{"formula": "a-InGaZnO4 cooled at a rate of 3 × 10¹² K/s", "case": "In atom (neighbours O at 2.07, 2.13, 2.19, 2.22, 2.25 and 2.36 Å; nearest metal Ga at 3.17 Å; 2.63 Å from the defect) at interstitial H (charge +1; as a hydroxyl; nearest metals Zn at 2.4 Å, In at 2.6 Å, In at 2.7 Å, In at 2.8 Å and In at 2.8 Å)", "xc": "r²SCAN ΔSCF", "remark": "not checked against measurements; a learned potential made the glass; without the cell's charged background, about 0.2 eV higher per unit of positive charge", "core-level In 3d binding-energy shift (relative to its element's mean in the defect-free film) [eV]": -0.05}